BEEF-vdW predicts that CaZr5N6(010) in C2/m, monoclinic (film thickness 14.6 Å) (remark: doubtful: it includes the strain energy of another functional's geometry) has a surface energy σ of 2.96 J/m².

PBEsol gives Ba2IrO4(001) in I4/mmm, tetragonal (film thickness 13.2 Å) a surface energy σ of 0.45 J/m².

SevenNet-0 (machine-learned potential) predicts that the (100) surface of Rb2AgVSe4 in Fddd (5.9 Å film) has a surface energy σ of 0.55 J/m².

MACE-MPA-0 (machine-learned potential) gives the (110) surface of Co3Pt5 in P4/mmm (7.6 Å film) a surface energy σ of 2.09 J/m².

PBEsol predicts that TaNbMoMn(110) in F-43m, cubic (film thickness 4.4 Å) has a surface energy σ of 2.85 J/m².

HISS predicts that Mn3Fe3Ni4(110) in P4/mmm, tetragonal (film thickness 6.9 Å) (remark: doubtful: it includes the strain energy of another functional's geometry) has a surface energy σ of 0.82 J/m².

r²SCAN gives the (110) surface of MnFe4PtNi4 in P4mm (7.2 Å film) a surface energy σ of 2.22 J/m².

Stillinger-Weber (force field) gives Zn6S5Se(10-10) in P31m, trigonal (film thickness 11.4 Å) a surface energy σ of 1.16 J/m².

LDA gives InPd4Sb3(010) in Imm2, orthorhombic (film thickness 11.2 Å) (remark: doubtful: it includes the strain energy of another functional's geometry) a surface energy σ of 1.43 J/m².

mBEEF gives TiIrGe(001) in Pnma, orthorhombic (film thickness 3.7 Å) (remark: doubtful: it includes the strain energy of another functional's geometry) a surface energy σ of 1.86 J/m².

LDA gives the (0001) face of Mn (manganese) in P63/mmc, hexagonal (film thickness 5.9 Å) a surface energy σ of 3.37 J/m².

PBEsol predicts that Sc3PdNi2(101) in P4/mmm, tetragonal (film thickness 12.0 Å) has a surface energy σ of 1.90 J/m².

r²SCAN predicts that Mg2AuAg(110) in Fm-3m, cubic (film thickness 13.9 Å) has a surface energy σ of 0.94 J/m².

HSE06 gives BaFeN3(010) in C2/m, monoclinic (film thickness 4.4 Å) (remark: doubtful: it includes the strain energy of another functional's geometry) a surface energy σ of 0.43 J/m².

PBEsol predicts that the (110) face of PrCrO4 (praseodymium chromate(V)) in I41/amd, tetragonal (film thickness 7.7 Å) has a surface energy σ of 0.66 J/m².

HSE06 gives Ag3SiTe4(100) in I-42m, tetragonal (film thickness 6.2 Å) (remark: doubtful: it includes the strain energy of another functional's geometry) a surface energy σ of 0.26 J/m².

sX-LDA gives In2Al3P4Sb(11-20) in R3m, rhombohedral (film thickness 6.1 Å) (remark: doubtful: it includes the strain energy of another functional's geometry) a surface energy σ of 0.86 J/m².

LDA gives ordered MgS0.5Se0.5(100) in Pmmn, orthorhombic (film thickness 9.4 Å) (remark: doubtful: it includes the strain energy of another functional's geometry) a surface energy σ of 1.15 J/m².

HSE06 gives the (10-10) surface of CaPtGe in P-62m (12.1 Å film) (remark: doubtful: it includes the strain energy of another functional's geometry) a surface energy σ of 0.98 J/m².

PET-MAD-S 1.6 (machine-learned potential) gives the (111) surface of Ba2MgH6 in Fm-3m (4.6 Å film) a surface energy σ of 0.33 J/m².

r²SCAN predicts that Ni5Ge(010) in Cmmm, orthorhombic (film thickness 15.5 Å) (remark: doubtful: it includes the strain energy of another functional's geometry) has a surface energy σ of 2.59 J/m².

PBEsol predicts that the (11-20) surface of Ru2CoNi3 in P3m1 (6.5 Å film) has a surface energy σ of 2.88 J/m².

HSE06 gives the (11-20) surface of IrO3 in R-3c (4.8 Å film) (remark: doubtful: it includes the strain energy of another functional's geometry) a surface energy σ of 0.92 J/m².

HSE06 gives ZrPd2O6(11-20) in P-31m, trigonal (film thickness 10.2 Å) a surface energy σ of 1.69 J/m².